Calculated properties

[hybrid DFT (HSE06)] wurtzite gallium(III) nitride (P63mc), manganese-for-gallium substitution adjacent to a tin-for-gallium substitution, in its lowest form at each charge (remark: the pair may not be bound; a doubtful electronic state; it may have changed its form; not checked against measurements): ε(+2/+1) − E_VBM at -2% biaxial (001) strain = 0.429 eV
[hybrid DFT (HSE06)] zircon-type ZrSiO4, antimony-for-silicon substitution (remark: the host's gap may be too narrow; this method missed its lab check): (+/-) transition level above the valence band = 3.86 eV, (+/-) transition level below the conduction band = 2.59 eV
[DFT (r2SCAN)] amorphous InGaZnO_x (In/Ga/Zn molar ratio 5/1/6), Zn atom (bonded to 4 O at 1.92 to 2.09 Å), defect-free, quenched sample 7 (remark: such values missed their lab check; a learned potential made the glass; the sign means little, as η is near 1): C_Q (e²qQ/h) of ⁶⁷Zn = -21.9 MHz, quadrupolar asymmetry parameter η_Q = 0.90
[r2SCAN molecular dynamics] monoclinic-phase HfO2 (-111), bare, then loaded with HCl at 0.8 per square nanometre, recoil ejection of HfCl from the surface, kick along the outward normal to the group HfCl as a whole with ligands that it shared with its neighbours, which has 6 Hf-O and 2 Cl-Hf bonds to the surface and whose Hf lies 1.82 Å below the highest atom, 1.31 nm² cell at 0 K, one trajectory after a recoil of 22.91 eV, the departing fragment being the kicked atoms with any ligands that hung on them, less any that have broken away: sphere-projected magnetic moment of the leaving fragment at 11.8 fs = 0.00 μ_B, sphere-projected magnetic moment of the leaving fragment at 23.8 fs = 0.00 μ_B, sphere-projected magnetic moment of the leaving fragment at 37.3 fs = 0.00 μ_B, sphere-projected magnetic moment of the leaving fragment at 52.3 fs = 0.00 μ_B, sphere-projected magnetic moment of the leaving fragment at 68.8 fs = 0.00 μ_B, sphere-projected magnetic moment of the leaving fragment at 88.3 fs = 0.00 μ_B